Computed values

| Formula | Space group | System | Theory | Quadrupole coupling constant eQV_zz/h of ¹³⁷Ba [MHz] | N↑ − N↓ in the atom's Voronoi cell [electrons] |
|---|---|---|---|---|---|
| monoclinic hafnium(IV) oxide | P21/c | N replacing O next to Ba replacing Hf, charge +2, spin 1/2, on the O site with 3 Hf at a mean 2.08 Å, about C1 symmetry, nucleus: Ba with 9 O at 2.32 to 3.16 Å and 1 N at 2.85 Å, part of the defect, 2.85 Å from the atom with the most spin | DD-PBE0 on HSE06 geometries | 169 | 0.002 |